First-principles data

| compound | system | functional | remark | result |
|---|---|---|---|---|
| monoclinic (P21/c) ZrO2 | clamped to the polar phase's (011) plane at 0% biaxial strain, in its own lowest orientation | r²SCAN+rVV10 | - | effective coordination number of Zr 6.3; d_mean(Zr), bond length 2.149 angstrom; effective coordination number of O 3.2; d_mean(O), bond length 2.152 angstrom |
| polar orthorhombic (Pca21) HfO2 with Zr on 25% of the cation sites, with the dopants filling adjacent cation planes in turn, normal to the polar phase's b axis | stress-free, Hf24Zr8O64 cell | r²SCAN+rVV10 | - | effective coordination number of Zr 6.8; d_mean(Zr), bond length 2.145 angstrom; effective coordination number of Hf 6.8; d_mean(Hf), bond length 2.132 angstrom; effective coordination number of O 3.4; d_mean(O), bond length 2.134 angstrom |
| polar orthorhombic (Pca21) ZrO2 with N on 3.12% of the anion sites and compensating vacancies on 1.56% of the O sites | (111) film at 0% biaxial strain, Zr32O61N2 cell | r²SCAN+rVV10 | - | effective coordination number of Zr 6.7; d_mean(Zr), bond length 2.147 angstrom; effective coordination number of O 3.4; d_mean(O), bond length 2.146 angstrom; effective coordination number of N 3.8; d_mean(N), bond length 2.138 angstrom |
| perovskite compound SrZrO₃ | (001)-oriented film under +1% biaxial strain, Pnma phase | r²SCAN+rVV10 | not checked against measurements | effective coordination number of Zr 6; maximum deviation of zirconium from its ideal crystallographic position 0.00 angstrom; maximum deviation of oxygen from its ideal crystallographic position 0.47 angstrom |
| perovskite compound CaZrO₃ | (001)-oriented film under 0% biaxial strain, Pnma phase | r²SCAN+rVV10 | not checked against measurements | effective coordination number of Zr 6; maximum deviation of zirconium from its ideal crystallographic position 0.00 angstrom; maximum deviation of oxygen from its ideal crystallographic position 0.65 angstrom |
| perovskite SrTiO3 with 1 Zr for Ti in 4 formula units | (110) film at -2% biaxial strain, space group P1 | r²SCAN+rVV10 | not checked against measurements; for one orientation of the dopants | effective coordination number of Zr 6; maximum deviation of zirconium from its ideal crystallographic position 0.02 angstrom; average bond length at the Ti sites 1.940 angstrom; minimum first-shell bond length R_min of Ti 1.883 angstrom; effective coordination number of Ti 5.8; maximum deviation of titanium from its ideal crystallographic position 0.11 angstrom |